When a Ga atom (bonded to 4 O; 3.20 Å from the defect) at an O vacancy (charge +2; the missing O was bonded to 1 In, 1 Ga and 1 Zn; nearest metals Zn at 1.9 Å, In at 2.2 Å, Ga at 2.5 Å, Ga at 3.2 Å and Ga at 3.3 Å) in a-InGaZnO4 (low density, 4.75 g/cc) is calculated with r2SCAN (remark: such values missed their lab check; a learned potential made the glass), the C_Q(⁷¹Ga) is 17.6 MHz and the asymmetry parameter of the nuclear quadrupole interaction is 0.69.
When a Ga atom (bonded to 4 O; 2.86 Å from the defect) at an O vacancy holding one H (charge +1; as H on metal; the missing O was bonded to 1 In and 2 Ga; nearest metals Ga at 1.9 Å, In at 2.5 Å, Ga at 2.9 Å, Ga at 2.9 Å and Ga at 3.3 Å) in amorphous In-Ga-Zn-O (In:Ga:Zn = 1:4:1) is calculated with LAK on r2SCAN geometries (remark: such values missed their lab check; a learned potential made the glass), the C_Q(⁷¹Ga) is 56.4 MHz.
We ran LAK on r2SCAN geometries on a Ga atom (bonded to 4 O; to 5 O without the defect; 2.27 Å from the defect) at an O vacancy (charge +2; the missing O was bonded to 2 In and 2 Ga; nearest metals Ga at 2.3 Å, In at 2.3 Å, Ga at 2.6 Å, In at 2.6 Å and In at 3.4 Å) in amorphous In-Ga-Zn-O (In:Ga:Zn = 4:2:3) (remark: such values missed their lab check; a learned potential made the glass; the sign means little, as η is near 1) and found that its C_Q(⁷¹Ga) is 9.6 MHz.
When a Ga atom (with a share of the trapped electrons; neighbours O at 1.90, 1.91 and 1.92 Å; nearest metal Ga at 2.41 Å; 1.71 Å from the defect) at an O vacancy holding one H (charge -1; as H on metal; the missing O was bonded to 3 Ga; nearest metals Ga at 1.7 Å, Ga at 1.9 Å, Ga at 2.3 Å, Ga at 3.4 Å and Ga at 3.6 Å) in Ga2O3 with an amorphous structure is calculated with r2SCAN (remark: such values missed their lab check; a learned potential made the glass; metals trap two of the electrons, and in HSE06 such forms are almost never as stable as charge +1; the sign means little, as η is near 1), the C_Q(⁷¹Ga) is 16.3 MHz and the asymmetry parameter of the nuclear quadrupole interaction is 0.90.